First-principles data

| compound | symmetry | system | functional | remark | result |
|---|---|---|---|---|---|
| Mg₃ZnTe₄ | R3̄m | - | optB86b-vdW | - | density of states N(E) averaged over approximately EF ± 0.2 eV 0.215 states/eV per atom |
| Mo3WS12 | P4 | - | r2SCAN+D3(BJ) | - | ΔEf -0.52 eV/atom |
| PdRhIn₂ | Fm3̄m | - | PBEsol | - | bulk modulus 156 GPa |
| SnTaF₆ | Fm3̄m | fixed FeTaF₆ cell | PBEsol | without LO-TO splitting | highest Γ-point phonon frequency 774 1/cm |